Formula; System; Theory; Remark; Result
amorphous In-Ga-Zn-O (In:Ga:Zn = 4:1:1); "Zn atom (bonded to 4 O; 3.31 Å from the defect) at interstitial H (charge -1; as a hydroxyl; nearest metals Zn at 2.3 Å, In at 2.5 Å, In at 2.6 Å, In at 2.6 Å and In at 2.8 Å)"; r2SCAN meta-GGA; "such values missed their lab check; a learned potential made the glass; it may ionize in a larger cell; metals trap two of the electrons, and in HSE06 such forms are almost never as stable as charge +1"; "⁶⁷Zn NMR quadrupolar coupling parameter C_Q 17.6 MHz; asymmetry parameter of the nuclear quadrupole interaction 0.82"
alpha-quartz SiO2; hydrogen–magnesium complex (H_i–Mg_Si), charge 0, spin 1/2, about C1 symmetry, nucleus: O with 1 Si at 1.62 Å and 1 Mg at 1.87 Å, 2.61 Å from the atom with the most spin; HSE06 hybrid DFT; -; site-projected net spin of p character (PAW sphere) 0.385 electrons
gaseous WOI2; name: diiodooxotungsten; ωB97X-D3(BJ); -; "q_Hirshfeld(W) 0.47 e; q_Hirshfeld(O) -0.28 e; Hirshfeld charge per I atom -0.10 e; integrated spin density on the W atom (Hirshfeld partitioning) 1.83; integrated spin density on the O atom (Hirshfeld partitioning) -0.05; unpaired spin population on each iodine from Hirshfeld analysis 0.11"
*H2O → *OH + *H over Ir(111); -; optB88-vdW//rev-vdW-DF2; not checked against measurements; ΔrE for separately adsorbed species 0.23 eV
a random fcc Ag0.833Al0.167 alloy; -; r2SCAN meta-GGA; -; "a-axis lattice constant 4.076 Å; average Ag-Ag bond length 2.897 Å; ⟨r_Ag-Al⟩, mean bond length 2.843 Å; average Al-Al bond length 2.951 Å"
reaction Rh(CH2CHCH2)(CO)2(g) → Rh(s) + 3/2 C2H2(g) + 2 CO(g) + H2(g); -; ωB97M-V with measured sublimation enthalpies; this method missed its lab check; ΔH_rxn(298 K) 3.06 eV
ZnO (space group P63mc) doped with 1.2×10²¹ cm⁻³ Ti (2.78% of the Zn sublattice); periodic dopants in charge state q = 0, undoped lattice parameters from r2SCAN, w/o SOC; r2SCAN meta-GGA; the same calculation in HSE06 missed its lab check; "conductivity effective mass along c (pristine host, rigid-band model, same electron density) 0.551 m₀; optical effective mass normal to c of the undoped host at the same electron density in the rigid-band approximation 0.573 m₀"
gas-phase dissociative electron attachment e⁻ + SiF2(NMe2) → SiF2⁻ + NMe2; -; r2SCAN-D4//ωB97X-D3(BJ); not checked against measurements; thermochemical reaction threshold ΔE(0 K) 1.67 eV
Cl/Ru(0001) at a coverage of 4.0 atoms/nm²; recoil ejection of Cl from the surface, T = 0 K, cell area A = 0.76 nm², E_recoil = 4.087 eV, outward and ⊥ surface, outermost Cl bound to 3 substrate Ru atoms, single trajectory; r2SCAN molecular dynamics; -; "vertical rise Δz of Cl at 12.94 fs 0.59 Å; vertical rise Δz of Cl at 24.23 fs 1.03 Å; vertical rise Δz of Cl at 40.61 fs 1.56 Å; vertical rise Δz of Cl at 61.39 fs 2.09 Å; vertical rise Δz of Cl at 82.69 fs 2.53 Å"
H-passivated Si(100)-2×1 surface (one H per dimer atom) relative to amorphous SiO2 with 4.1 OH groups per nm²; initial uptake of methoxo(methyl)bis(methylcyclopentadienyl)hafnium with no inhibitor, precursor gas at 10 Pa; transition-state theory on HSE06-D3(BJ)//r2SCAN+rVV10 (no better than guessing on published processes); "r2SCAN+rVV10 missed its lab check on sticking probabilities; first steps on ideal surfaces, not a film's selectivity; one patch of a glass that a learned potential made; the reference surface relaxed to a lower form; the slab has a lower form; this approach missed its lab check on selectivity; uptake on H-terminated Si may be too low"; "common logarithm of the H-terminated Si to SiO2 uptake-rate ratio at T = 150 °C -11.8; common logarithm of the H-terminated Si to SiO2 uptake-rate ratio at T = 250 °C -10.3; common logarithm of the H-terminated Si to SiO2 uptake-rate ratio at T = 350 °C -8.5"
a-InZnO (In:Zn = 1:2); "Zn atom (bonded to 4 O and 1 H; to 4 O without the defect; 1.74 Å from the defect) at an O vacancy holding two H (charge 0; as two H on metals; the missing O was bonded to 4 In; nearest metals In at 2.3 Å, In at 2.6 Å, In at 2.6 Å, In at 2.8 Å and Zn at 3.0 Å)"; HSE06 on r2SCAN geometries; "such values missed their lab check; a learned potential made the glass"; ⁶⁷Zn NMR quadrupolar coupling parameter C_Q -14.0 MHz
adatom of H on free-standing monolayer WS2 (2H) under 4% biaxial tension; -; HSE06 hybrid DFT; "depends on the cell's size; the same atoms are lower as another defect; not checked against measurements"; binding energy of the free neutral atom to the sheet (positive if bound) 0.62 eV